Task: estimate the r2SCAN+rVV10 result for the reaction O-Si(NCO)3* + H2O → O-Si(NCO)2(OH)* + HNCO (co-reactant's ligand exchange; following O-H* + Si(NCO)4 → O-Si(NCO)3* + HNCO; the grafted Si is bonded to one O of the surface) on amorphous SiO2 surface with 4.1 OH groups per square nanometer (computational cell spanning 1.45 nm^2) (remark: not checked against measurements; one patch of a glass that a learned potential made).
Answer: adsorption energy before reaction (negative if bound) -0.58 eV, reaction energy (from the separated reactants to the separated products) -0.22 eV, reaction energy (from the separated reactants to the adsorbed products, before desorption) -0.94 eV and desorption energy of the gaseous product 0.71 eV